Simulation summary

When a Hf atom (bonded to 4 Cl, and to 2 O of the surface) of intact adsorbed HfCl4 on amorphous Ta2O5 with 4.7 OH per nm² (coverage 0.79 per nm²) is calculated with r2SCAN+rVV10 (remark: one small patch, and a learned potential made the glass; the surface is metastable, as it has a lower form), the shortest bond length Hf-Cl is 2.34 Å, the longest bond length Hf-Cl is 2.56 Å, the shortest bond length Hf-O (to the surface) is 2.13 Å, the longest bond length Hf-O (to the surface) is 2.18 Å and the height above the adsorbate-free surface's top heavy atom is -0.7 Å.
When a Hf atom (in Cl3Hf; bonded to 3 Cl, and to 3 Ta of the surface) of the adsorbed product of the step HfCl4 → HfCl3* + Cl* on clean (110) surface of tantalum (surface concentration Γ = 0.81 nm⁻²) is calculated with r2SCAN+rVV10 (remark: the product may have lower forms), the shortest bond length Hf-Cl is 2.33 Å, the longest bond length Hf-Cl is 2.59 Å, the shortest bond length Hf-Ta (to the surface) is 2.88 Å, the longest bond length Hf-Ta (to the surface) is 3.03 Å and the height above the adsorbate-free surface's top heavy atom is 2.3 Å.
When a Hf atom (in Cl2Hf; bonded to 2 Cl, and to 3 O of the surface) of the adsorbed product of the step O-H* + O-HfCl3* → (O)2HfCl2* + HCl (earlier: HfCl4 binds at O-H and loses Cl as HCl) on hydroxylated α-Al₂O₃(0001) termination with 15.3 μ-OH/nm² (surface concentration Γ = 0.73 nm⁻²) is calculated with r2SCAN+rVV10 (remark: the product may have lower forms), the shortest bond length Hf-Cl is 2.45 Å, the longest bond length Hf-Cl is 2.48 Å, the shortest bond length Hf-O (to the surface) is 1.90 Å, the longest bond length Hf-O (to the surface) is 2.18 Å and the height above the adsorbate-free surface's top heavy atom is 1.1 Å.
We ran r2SCAN+rVV10 on a Hf atom (in Cl4Hf; bonded to 4 Cl, and to 2 S of the surface) of reacted HfCl4 (turned into Cl4H2HfS (with H2S from the slab, on S and Zn)) on zinc-blende ZnS(110), with one H2S for each top Zn, a third of them split into SH and H (coverage 0.82 per nm²) (remark: the surface is metastable, as it has a lower form; other products may be lower) and found that its shortest bond length Hf-Cl is 2.34 Å, its longest bond length Hf-Cl is 2.54 Å, its shortest bond length Hf-S (to the surface) is 2.71 Å, its longest bond length Hf-S (to the surface) is 2.73 Å and its height above the adsorbate-free surface's top heavy atom is 1.8 Å.